First-principles data

HSE06 on r2SCAN geometries predicts that an O atom (bonded to 1 In and 2 Ga; 2.59 Å from the defect) at interstitial H (charge -1; as H on metal; nearest metals Ga at 1.7 Å, Zn at 1.8 Å, Ga at 3.1 Å, In at 3.4 Å and In at 3.5 Å) in low-density a-InGaZnO₄ (ρ = 4.75 g/cm³) (remark: such values missed their lab check; a learned potential made the glass; usually not the lowest form at this charge) has a quadrupole coupling C_Q of ¹⁷O of 4.64 MHz.

r2SCAN+rVV10//rev-vdW-DF2 gives chd adsorbed on Al-terminated Al3Ti(110) (chd: 1,3-cyclohexadiene) (remark: the same calculation in rev-vdW-DF2 missed its lab check) an adsorption energy (negative if bound) of -0.78 eV and a formation energy (against CH4(g) and H2(g)) of 6.62 eV.

optB88-vdW//rev-vdW-DF2 gives the decomposition of surface-bound OBO to surface-bound BO and oxygen adatom on Mo(110) (remark: not checked against measurements) a reaction energy (each species adsorbed separately) of -0.56 eV.

DFT (r2SCAN) gives interstitial O in amorphous In-Zn-O with an In/Zn atomic ratio of 1/3 (q = -1, d(O–Zn) = 1.96, 1.98 Å, d(O–In) = 2.19 Å) (remark: a learned potential made the glass) a Bader charge of that O of -0.94 e.

rev-vdW-DF2 gives ring opening of adsorbed cyclo[CCH(O)CH₂CH₂CCHCH₂CH] to CCHCH₂CHCCH₂CH₂CHO* on Ru(0001) (remark: this method missed its lab check) an activation barrier from the adsorbed reactant of 0.48 eV.

B2GP-PLYP-D3(BJ)//ωB97X-D3(BJ) gives the gas-phase ion-pair formation e⁻ + CuCl(SMe2) → CuCl⁻ + Me2S⁺ + e⁻ (remark: not checked against measurements) a thermochemical threshold energy at 0 K of 9.08 eV.

PBE0-D3(BJ)//ωB97X-D3(BJ) gives gaseous TiH2 (name: titanium dihydride) (remark: not checked against measurements) a vertical ionization energy of 7.71 eV, an adiabatic ionization energy (the cation is rearranged) of 6.86 eV and a vertical electron affinity of 0.47 eV.

scalar-relativistic r2SCAN gives a free pair of neutral indium and iridium atoms (lowest electronic state found, unrestricted calculation) an expectation value of S² (1.5 Å apart) of 0.00, an expectation value of S² (1.6 Å apart) of 0.00, an expectation value of S² (1.8 Å apart) of 2.02, an expectation value of S² (2 Å apart) of 2.03, an expectation value of S² (2.2 Å apart) of 2.04 and an expectation value of S² (2.4 Å apart) of 2.02.

scalar-relativistic r2SCAN predicts that a free pair of neutral nitrogen and zirconium atoms (lowest electronic state found, unrestricted calculation) has a net number of unpaired spins (1 Å apart) of 1, a net number of unpaired spins (1.1 Å apart) of 1, a net number of unpaired spins (1.2 Å apart) of 1, a net number of unpaired spins (1.3 Å apart) of 1, a net number of unpaired spins (1.4 Å apart) of 1 and a net number of unpaired spins (1.5 Å apart) of 1.

PBEsol on r2SCAN+rVV10 geometries predicts that a shorted SrRuO₃(001)/PbTiO₃(001)/SrRuO₃(001) MFM stack (tetragonal P4mm ferroelectric, SrO electrode termination) (ferroelectric thickness 21 cation layers, TiO₂ terminal planes, cubic perovskite SrRuO₃ contacts strained to match the film, ideally abrupt interfaces, one domain) (remark: the same calculation in r2SCAN+rVV10 missed its lab check; sensitive to spin; carriers spilled into the film in r2SCAN+rVV10, so barriers and fields reflect a pinned band edge, not the interface; includes any change in the interface's bonding) has a change in the electron barrier on polarization switching (pointing away from the electrode minus toward it) of 1.46 eV.

harmonic transition-state theory on rev-vdW-DF2 predicts that the dissociation of adsorbed Al(C₂H₅)₃ into adsorbed Al(C₂H₅)₂ and C₂H₅ on Al-terminated θ-CuAl₂(001) with 1.1 preadsorbed acetylacetonate ligands per nm² (1.83 nm² cell, acac: acetylacetonate) (remark: this method missed its lab check on clean surfaces' barriers; may be too fast, as any rise to the separated fragments isn't counted) has a log10 of the reaction probability per collision from the gas (300 °C, if the layer doesn't block it) of 0.0.

B2GP-PLYP-D3(BJ)//ωB97X-D3(BJ) predicts that the gas-phase ion-pair formation e⁻ + Ta(OMe)4 → Ta(OMe)3⁺ + OCH3⁻ + e⁻ (remark: not checked against measurements) has a thermochemical threshold energy at 0 K of 7.99 eV.

HSE06 ΔSCF on r2SCAN+rVV10 geometries predicts that a C atom (bonded to 3 H and Al, and to Si of the surface) of intact adsorbed AlMe2Cl on pristine β-Si₃N₄(0001) (adsorbed at a surface density of 0.67 × 10¹⁴ per cm²) (remark: its lab check passed, but had no case like this; the surface is metastable, as it has a lower form; at best metastable, as a reacted form is lower) has a core-level C 1s binding energy (from the vacuum level of the adsorbate-free surface, calibrated to one measured line) of 291.19 eV.

r2SCAN on HSE06 geometries predicts that a hydrogen–germanium defect pair (Hᵢ–Ge_Si) in alpha-quartz silicon dioxide [P3₂21, no. 154] (charge 0, spin 1/2, about C1 symmetry, nucleus: O with 1 Si at 1.62 Å and 1 Ge at 1.80 Å, 1.8 Å from the atom with the most spin) (remark: this charge is never the stable one; in a test radical the isotropic part was over 25% off the all-electron value) has an isotropic ¹⁷O hyperfine coupling a of -62.1 MHz and an axial ¹⁷O hyperfine coupling b (A∥ = a + 2b) of -19.6 MHz.

optB88-vdW//rev-vdW-DF2 predicts that the reaction Ni(Cp)* → Ni(cyclo[CCHCHCHCH])* + H* on Al/Ni-terminated NiAl(110) precovered with 1.8 Ni(Cp) per nm² (supercell area of 1.64 nm²) (remark: the same calculation in rev-vdW-DF2 missed its lab check on clean surfaces' barriers; the clean surface's cell may differ in width) has an energy of the transition state less that on the clean surface, both relative to the gas of 0.02 eV.

DFT (r2SCAN) predicts that an O atom (bonded to 1 Ga and 2 Zn; 3.45 Å from the defect) at an O vacancy holding one H (charge +1; as H on metal; the missing O was bonded to 4 Zn; nearest metals Zn at 1.7 Å, Zn at 2.1 Å, Zn at 2.7 Å, Zn at 2.7 Å and Ga at 3.2 Å) in amorphous Ga-Zn oxide (Ga:Zn = 1:5) (remark: not checked against measurements; a learned potential made the glass; without the cell's charged background, about 0.2 eV higher per unit of positive charge; with the core hole its sign may differ) has an initial-state O 1s binding-energy shift (relative to its element's mean in the defect-free film) of -0.21 eV and an initial-state O 1s binding-energy shift (relative to the same atom without the defect) of -0.18 eV.